We ran G0W0@ωB97X-D3(BJ)//ωB97X-D3(BJ) on gaseous MoCp2(OH) (name: bis(cyclopentadienyl)(hydroxo)molybdenum) (remark: not checked against measurements) and found that its binding energy of occupied level 19 (counted from the highest, with levels of like energy grouped) is 18.3 eV, its binding energy of occupied level 20 (counted from the highest, with levels of like energy grouped) is 22.6 eV, its binding energy of occupied level 21 (counted from the highest, with levels of like energy grouped) is 26.8 eV, its binding energy of occupied level 22 (counted from the highest, with levels of like energy grouped) is 27.3 eV, its binding energy of occupied level 23 (counted from the highest, with levels of like energy grouped) is 27.6 eV and its binding energy of occupied level 24 (counted from the highest, with levels of like energy grouped) is 28.2 eV.
When gaseous W(C2Me2)(CO)5 (name: (2-butyne)pentacarbonyltungsten) is calculated with G0W0@ωB97X-D3(BJ)//ωB97X-D3(BJ) (remark: not checked against measurements), the binding energy of occupied level 19 (counted from the highest, with levels of like energy grouped) is 24.0 eV, the binding energy of occupied level 20 (counted from the highest, with levels of like energy grouped) is 25.3 eV, the binding energy of occupied level 21 (counted from the highest, with levels of like energy grouped) is 33.7 eV and the binding energy of occupied level 22 (counted from the highest, with levels of like energy grouped) is 34.5 eV.
We ran G0W0@ωB97X-D3(BJ)//ωB97X-D3(BJ) on gaseous CuCp(OH) (name: (cyclopentadienyl)(hydroxo)copper) (remark: not checked against measurements) and found that its binding energy of occupied level 19 (counted from the highest, with levels of like energy grouped) is 14.2 eV, its binding energy of occupied level 20 (counted from the highest, with levels of like energy grouped) is 15.4 eV, its binding energy of occupied level 21 (counted from the highest, with levels of like energy grouped) is 17.9 eV, its binding energy of occupied level 22 (counted from the highest, with levels of like energy grouped) is 18.4 eV, its binding energy of occupied level 23 (counted from the highest, with levels of like energy grouped) is 22.9 eV and its binding energy of occupied level 24 (counted from the highest, with levels of like energy grouped) is 27.5 eV.